orthorhombic AlMnTi [Amm2] by PBE → V/N 14.2 Å³ per atom
α-tin monosulfide, +1.2% biaxial strain in the (100) plane by HSE06@PBE → theoretical band-gap energy 1.57 eV [measured: unstrained SnS (Pnma): band gap 1.1 eV]
Mn2Co4GaGe [R-3m] by PBEsol → theoretical band-gap energy 0.00 eV
VReS3Te [P3m1], on the lattice of MoReS3Te by PBE+D3(BJ) → electronic DOS in a window of about ±0.2 eV centered on the Fermi energy 0.701 states/eV per atom, spin polarization near E$_F$ -27.81 %, largest single-site spin moment (m$_{max}$) 0.619 μ_B
TiWS$_2$Te$_2$, two-dimensional crystal by HSE06 → theoretical band-gap energy 0.00 eV
layered perovskite distrontium ruthenate [I4/mmm], +3% biaxial strain in the (100) plane by PBE → electronic DOS in a window of about ±0.2 eV centered on the Fermi energy 0.465 states/eV per atom, spin polarization near E$_F$ 3.52 %, direction-averaged in-plane stress σ$_{ip}$ (positive for tension) 5.586 GPa
tetragonal InTi [P4/mmm] by MACE-MPA-0 (machine-learned potential) → V/N 19.1 Å³ per atom
WMo3N4 [P2/m] by PET-OMat-S (machine-learned potential) → frequency of the lowest Γ-point optical mode (negative values denote imaginary frequencies) -101.4 cm⁻¹
In2GeSiO7 [Cm], -0.8% biaxial strain in the (100) plane by PBEsol → longest Ge bond length in the first coordination shell 1.756 angstrom, strain perpendicular to the (100) plane 0.836 %
vanadium disulfide (VS$_2$), two-dimensional crystal by PBE (remark: doubtful) → net magnetization 0.13 μB per atom
cubic nickel disilicide (NiSi$_2$) [Fm-3m], +1.8% shear strain between [001] and [110] by PET-OMat-S (machine-learned potential) (remark: without LO-TO splitting) → highest optical phonon frequency at Γ 305 cm⁻¹
Cd2SeSO8 [Amm2], +0.8% biaxial strain in the (001) plane by CHGNet 0.3.0+D3(BJ) (machine-learned potential) → V/N 13.8 Å³ per atom
tetragonal Al$_3$NiRu [I4mm] by PBE → electronic DOS in a window of about ±0.2 eV centered on the Fermi energy 0.320 states/eV per atom
BaSrAsCl [P4/mmm] by r2SCAN → shear modulus (VRH average) 22.76 GPa, isotropic Young's modulus in the Voigt–Reuss–Hill (VRH) scheme 56.55 GPa, elastic stiffness constant C$_{11}$ 66.14 GPa, elastic stiffness constant C$_{12}$ 30.18 GPa, elastic stiffness constant C$_{13}$ 8.62 GPa, elastic stiffness constant C$_{33}$ 102.7 GPa
Cd2SSe [P-4m2], -1.2% biaxial strain in the (001) plane by HSE06@PBE → theoretical band-gap energy 1.50 eV
tetragonal Nb$_2$SrBaO$_6$ [P4/mmm], at 20 GPa by SevenNet-0 (machine-learned potential) → V/N 12.7 Å³ per atom